Calculated properties

| Compound | Space group | Case | Functional | Remark | Result |
|---|---|---|---|---|---|
| indium zinc oxide (amorphous, 1 In per 1 Zn) | - | O atom (bonded to 4 In; 2.73 Å from the defect) at interstitial H (charge -1; as a hydroxyl; nearest metals Zn at 2.0 Å, In at 2.4 Å, In at 2.7 Å, In at 2.7 Å and In at 3.0 Å) | r2SCAN meta-GGA | such values missed their lab check; a learned potential made the glass; metals trap two of the electrons, and in HSE06 such forms are almost never as stable as charge +1 | electric quadrupole coupling constant C_Q of the O-17 nucleus -2.27 MHz; electric field gradient asymmetry parameter 0.56 |
| wurtzite AlN with Zn on 16.7% of the cation sites and Zr on 16.7% of the cation sites | - | (0001) film at -1% biaxial strain, one quasi-random Al32Zn8Zr8N48 cell | r2SCAN+rVV10 | - | crystallographic density 4.292 g cm⁻³; effective polar phonon frequency for E ⊥ c 590 cm^-1; effective IR-active phonon frequency for E ∥ c 481 cm^-1 |
| hexagonal palladium silicide | P$\bar{6}$2m | interstitial oxygen, lowest-energy site, O referenced to gas-phase O$_{2}$ | RPBE on rescaled r2SCAN geometries | not checked against measurements | solution energy without ZPE correction -0.13 eV; energy of dissolution (r2SCAN ZPVE included) -0.12 eV |
| gaseous bis(ethylcyclopentadienyl)ruthenium (Ru(EtCp)2) | - | C atom (bonded to 3 C and Ru; one of 2 alike), isolated molecule | RPBE ΔSCF on r2SCAN+rVV10 geometries | its lab check passed, but lacked some of these elements | C 1s core-electron binding energy (CEBE) relative to vacuum after calibration to a single measured line 289.88 eV; C 1s chemical shift referenced to the carbon atom bonded to 4 H in the free CH$_{4}$ molecule -0.96 eV |
| (100)-oriented Si slab with a 2×1 reconstruction and every dimer atom singly terminated by H | - | recoil ejection of H from the surface, H knocked outward at 0° to the surface normal, no atom higher, 1 H-Si bond to the substrate, 1.18 nm² supercell at 0 K | PBEsol on r2SCAN geometries | the same calculation in r2SCAN missed its lab check on differences between elements' cohesive energies | ΔE for removal of neutral H to infinity (all atoms frozen) 3.51 eV |
| a Ga dangling bond (backed by three N) with added H near the interface of SiO2 on the polar faces of GaN | - | 0.7 Å into the GaN from interface 1, the Ga face, (0001), of GaN against SiO2 | HSE06 hybrid DFT | one site in one model; a lower structure may be missing; the passivant doesn't stay bonded at the defect; the defect moves or rebonds away from this site; its depth differs with its charge; this method missed its lab check | E$_{t}$ − E$_{v}$ (+2/0), GaN 1.61 eV |
| B3 aluminum phosphide | - | sodium-for-aluminum substitution | r2SCAN meta-GGA | this charge state isn't settled | nearest-neighbor Na-P distance (charge state +1) 2.75 Å; Na dopant offset from the lattice site at q = +1 0.80 Å |
| gas-phase reaction TaCl5 → TaCl4 + Cl | - | - | PBE0-D3(BJ) | - | enthalpy change for the reaction at 298 K 352.0 kJ mol⁻¹; reaction entropy change, ΔS$_{r}$, at 298 K and 1 bar 149 J/(mol K) |